Computed values

Formula; System; Functional; Remark; Scandium 2p core-electron binding energy minus its value at the same site in the defect-free lattice [eV]; Sc 2p core-level binding energy shift relative to the average over Sc sites in the perfect crystal [eV]; Initial-state contribution to the Sc 2p core-level shift relative to the same site in the perfect crystal [eV]; Core-hole screening component of the scandium 2p XPS chemical shift vs. the same crystallographic site in the defect-free crystal [eV]
bixbyite Sc2O3; H_i, charge -1, atom: Sc with 6 O at 2.07 to 2.26 Å and 1 H at 2.10 Å, 2.1 Å from the defect; r2SCAN ΔSCF; such values missed their lab check, which had only other elements; -0.39; -0.41; -0.19; -0.20